DFT results

## monoclinic MgBrCl (space group P21/c)
an optimally tuned hybrid (PBE-based, with a spin-orbit correction) results
calculated difference between the minimum direct gap and the fundamental gap with the optimally tuned hybrid functional: 0.00 eV

## tetragonal BaMgAsF (space group P4/nmm)
an optimally tuned hybrid (PBE-based, with a spin-orbit correction) results
calculated difference between the minimum direct gap and the fundamental gap with the optimally tuned hybrid functional: 0.00 eV

## tetragonal NaBeAs (space group P4/nmm)
an optimally tuned hybrid (PBE-based, with a spin-orbit correction) results
calculated difference between the minimum direct gap and the fundamental gap with the optimally tuned hybrid functional: 0.06 eV

## α-NaFeO2-type SrHfN2 (space group R-3m)
an optimally tuned hybrid (PBE-based, with a spin-orbit correction) results
calculated difference between the minimum direct gap and the fundamental gap with the optimally tuned hybrid functional: 0.61 eV

## cubic Hf2TiN4 (space group Fd-3m)
an optimally tuned hybrid (PBE-based, with a spin-orbit correction) results
calculated difference between the minimum direct gap and the fundamental gap with the optimally tuned hybrid functional: 0.09 eV

## tetragonal CsCuWSe4 (space group I-4)
an optimally tuned hybrid (PBE-based, with a spin-orbit correction) results
calculated difference between the minimum direct gap and the fundamental gap with the optimally tuned hybrid functional: 0.35 eV

## tetragonal Na2HgO2 (space group I4/mmm)
an optimally tuned hybrid (PBE-based, with a spin-orbit correction) results
calculated difference between the minimum direct gap and the fundamental gap with the optimally tuned hybrid functional: 0.13 eV

## tetragonal Hg2SnSe4 (space group I-4)
an optimally tuned hybrid (PBE-based, with a spin-orbit correction) results
calculated difference between the minimum direct gap and the fundamental gap with the optimally tuned hybrid functional: 0.00 eV

## hexagonal Sc2O2Se (space group P63/mmc)
an optimally tuned hybrid (PBE-based, with a spin-orbit correction) results
calculated difference between the minimum direct gap and the fundamental gap with the optimally tuned hybrid functional: 0.58 eV

## tetragonal ZnSO4 (space group I-4)
an optimally tuned hybrid (PBE-based, with a spin-orbit correction) results
calculated difference between the minimum direct gap and the fundamental gap with the optimally tuned hybrid functional: 0.53 eV

## tetragonal Cu3PS4 (space group I-42m)
an optimally tuned hybrid (PBE-based, with a spin-orbit correction) results
calculated difference between the minimum direct gap and the fundamental gap with the optimally tuned hybrid functional: 0.10 eV

## tetragonal WOBr4 (space group I4)
an optimally tuned hybrid (PBE-based, with a spin-orbit correction) results
calculated difference between the minimum direct gap and the fundamental gap with the optimally tuned hybrid functional: 0.00 eV